Computed values

an O vacancy near the interface of m-HfO$_{2}$(001) on a-SiO$_{2}$ (at a depth of 6.2 Å in amorphous SiO$_{2}$ from interface 1) was studied in HISS (remark: one site in one model; shallow levels aren't counted; includes a wider rearrangement of the stack), where its stable charge state with the Fermi level at the VBM of monoclinic HfO$_{2}$ equals 2 e.